PbSnSSe (space group R3m, no. 160), at 1 GPa; hybrid DFT (HSE06) (remark: doubtful: the cell may not be fully relaxed); computed min. direct gap 0.177 eV
BaLi4As2 (space group R-3m); DFT (PBEsol); computed min. direct gap 1.168 eV
SrTa2S5O (space group Cm), +1% uniaxial strain along [001]; r2SCAN+rVV10; computed min. direct gap 1.601 eV
wurtzite ZnS, sheared by +4.5% between the [0001] and [11-20] axes; hybrid DFT (HSE06); computed min. direct gap 3.232 eV; vs observed: unstrained ZnS (2H, P63mc): band gap = 3.91 eV (2 K, gap at Gamma)
Ba2LaNbO6 (space group C2/m, no. 12), uniaxially strained by +2% along [010], zero transverse strain; DFT (r2SCAN); computed min. direct gap 3.646 eV
Bi2ScAlO6 (space group R3, no. 146), (0001) in-plane biaxial strain of +1.5%, no out-of-plane cell relaxation; N12-SX; computed min. direct gap 4.394 eV
Ba2AsP7 (space group P1, no. 1); GW (G₀W₀@PBE); computed min. direct gap 1.354 eV
GaBP2 (space group P3m1), +1% uniaxial strain along [1-100]; DFT (PBEsol); computed min. direct gap 0.898 eV
GaScIn2N4 (space group Cm, no. 8), -2% (100) biaxial strain; hybrid DFT (HSE06); computed min. direct gap 2.889 eV; strain-induced change in total energy 13.89 meV/atom; mean in-plane normal stress in the tension-positive convention -10.06 GPa
CsSrScI6 (space group P312, no. 149); hybrid DFT (HSE06); computed min. direct gap 3.831 eV
MgCu2SnOSe3 (space group Cm, no. 8); hybrid DFT (HSE06); computed min. direct gap 0.784 eV
BaSrCaAs2 (space group Cmc2_1, no. 36); TASK; computed min. direct gap 2.320 eV
GeC (space group R3m, no. 160), in the unit cell of SiC; hybrid DFT (HSE06); computed min. direct gap 4.572 eV
Ag3AuTeSe (space group R3, no. 146), -0.8% (0001) biaxial strain; DFT (PBEsol) (remark: doubtful: the gap is so narrow that the bands may be crossed or inverted); computed min. direct gap 0.561 eV
Na2YbCl4 (space group I4/mmm); hybrid DFT (HSE06); computed min. direct gap 1.967 eV
Ga2PN (space group P-4m2, no. 115); hybrid DFT (HSE06); computed min. direct gap 0.335 eV
MgCd2ZnTe4 (space group R3m, no. 160); r2SCAN+D4; computed min. direct gap 1.387 eV
CdI2-type SiS2, uniaxial [11-20] strain of -1%; BEEF-vdW; computed min. direct gap 2.117 eV
KCaBr3 (space group Cmcm); EV93; computed min. direct gap 5.181 eV
CsScCdI6 (space group P312, no. 149); DD-r2SCANH; computed min. direct gap 4.386 eV
ZrPdSn (space group F-43m, no. 216), +1% (111) biaxial strain; GW (G₀W₀@PBEsol); computed min. direct gap 1.480 eV
Ca4SSe3 (space group P4/mmm, no. 123); hybrid DFT (HSE06); computed min. direct gap 3.075 eV
RbAu3S2 (space group P-3m1, no. 164), in the unit cell of RbAu3Se2; hybrid DFT (HSE06); computed min. direct gap 3.179 eV
KIrS2 (space group R3m, no. 160), uniaxially strained by +3% along [0001], zero transverse strain; SOGGA11-X; computed min. direct gap 4.459 eV; strain-induced change in total energy 5.759 meV/atom; longitudinal stress in uniaxial tension (+) or compression (−) 3.027 GPa